Simulation summary

Compound	Space group	Theory	a-axis length [Å]	Lattice parameter c [Å]	experimental value
InKS2	R-3m	PBE	3.937	21.98	a = 3.875, c = 21.794 Å (α-NaFeO2 type, normal conditions, quenched high-pressure phase)